crystal; symmetry; system; method; remark; maximum zone-center phonon frequency (no LO-TO splitting) [1/cm]
Ba1 F6 Zr1; Cmme, #67; -1.5% (001) biaxial strain; PBEsol; without LO-TO splitting; 553